Computed values

When the Si migration pathway Si³⁺–O–Si⁴⁺ (across 33, θ(Si–O–Si) = 156°) in structure C of the Si(110)–SiO₂ interface at strain ε = -4.0% is calculated with PET-MAD (a learned potential), the defect formation energy E_form, taking the atom in crystalline silicon as the reference is 4.26 eV and the E_mig is 1.51 eV.
We ran r2SCAN (VASP, relaxed) on the selenium dopant replacing germanium at site 2 of atomic plane 2 (coordinated by 1 Ge and 3 Si) at the interface between Si₀.₅Ge₀.₅ and amorphous Ti₀.₅₀(Si,Ge)0.50, sample 10 and found that its segregation energy ΔE_seg vs. bulk is -1.91 eV, its shift in the Schottky barrier for electrons is -0.325 eV and its V_doped − V_undoped is 7.80 Å^3.
When the O adlayer formed by exposing a monolayer of Pt on Ru(0001) to 30 langmuir of O₂ at 400 K is calculated with BEEF-vdW (VASP), the adsorption energy E_ads of the final O adatoms is -0.305 eV and the average E_ads of O is -0.247 eV.
When B for Si in plane 3 (site 1, with 4 Si as neighbours) at a contact of amorphous Ti0.50Si0.50 on Si, wide sample 1 is calculated with PET-MAD (a learned potential, unrelaxed), the segregation energy ΔE_seg vs. bulk is -0.401 eV.
We ran r²SCAN on a Σ3 twist (110) grain boundary in Cu, second form, with its roomy atom taken out and its tight atom taken out, in a 3-fold cell and found that its grain boundary segregation energy per defect is -0.361 eV, its grain boundary excess energy is 1.16 J/m², its grain boundary expansion is 0.352 Å and its GB resistance-area product (RA) is 0.2 fΩ m².
When O/Pd(111) at -2.7% strain is calculated with r2SCAN (VASP), the oxygen adsorption energy (θ = 1/4 ML) is -1.23 eV and the work function shift at 1/4 ML coverage is 0.46 eV.
We ran BEEF-vdW (VASP) on O₂ on the oxygen-precovered (0001) surface of rhenium (3/4 monolayer O) and found that its O₂ dissociation activation energy Ea is 0.13 eV, its dissociative adsorption energy of O₂ is -6.10 eV and its Φ before O₂ adsorption is 6.49 eV.
We ran PET-MAD (a learned potential, unrelaxed) on an amorphous Ti₀.₆₂(Si,Ge)0.38 contact on Si₀.₅Ge₀.₅ (sample 4) with the Ge atom at site 4 of layer 1 (coordinated to 5 Ti, 1 Ge and 1 Si) replaced by Ga and found that its segregation energy ΔE_seg vs. bulk is 0.145 eV.
When P in a void of the film (site 1, with 1 Ti as neighbours) at a contact of amorphous Ti0.50Si0.50 on Si, sample 24 is calculated with PET-MAD (a learned potential, unrelaxed), the segregation energy ΔE_seg vs. bulk is 1.76 eV.
When O/Al(111) at -4.9% strain is calculated with the mean of r2SCAN and BEEF-vdW, the oxygen adsorption energy (θ = 1/4 ML) is -4.35 eV, the O adsorption energy (θ = 1/4 → 1/2 ML) is -4.32 eV, the ΔE_ads(O, 1/2 → 1 ML) is -4.57 eV, the perpendicular O–substrate stretch at θ = 1/4 ML is 429 cm^-1 and the energy of surface–subsurface layer interchange in the presence of chemisorbed O is 0.00 eV per atom.
When oxygen diffusion along O–Si⁴⁺–O around site 9 in model B of the Si(001)/SiO₂ interface (Si–O–Si bond angles of 137° and 151°) is calculated with PET-MAD (a learned potential), the energy change ΔE of the diffusion jump is 0.0953 eV and the E_mig is 1.05 eV.
When O hopping along Si⁴⁺-SiH2(for O)-Si⁴⁺ in amorphous SiO2, model C (across 46: Si-O-Si 162°) is calculated with PET-MAD (a learned potential), the defect formation energy E_form, taking the atom in crystalline silicon as the reference is -2.35 eV and the energy change ΔE of the diffusion jump is 1.32 eV.
We ran PET-MAD (a learned potential) on the Ru (112̄4) GB with interstitial S (site 1, 2× supercell) and found that its grain boundary segregation energy per defect is -1.77 eV, its grain boundary excess energy is 1.26 J/m² and its grain boundary expansion is 0.455 Å.
When O₂ on the bare Au(111) surface strained by +3% is calculated with the mean of r2SCAN and BEEF-vdW, the O₂ dissociation activation energy Ea is 1.1 eV, the dissociative adsorption energy of O₂ is -0.456 eV and the Φ before O₂ adsorption is 5.30 eV.
We ran PET-MAD (a learned potential) on B migration along O-Si⁴⁺-O at the Si(001)/SiO₂ interface (model B, around site 10, Si-O-Si angles 137° and 121°) and found that its energy change ΔE of the diffusion jump is 0.726 eV and its E_mig is 2.30 eV.
We ran r²SCAN on the Ir Σ3(111) GB with H interstitials at sites 2 and 3 in a 2× supercell and found that its grain boundary segregation energy per defect is -0.448 eV, its grain boundary excess energy is -0.946 J/m² and its grain boundary expansion is 0.604 Å.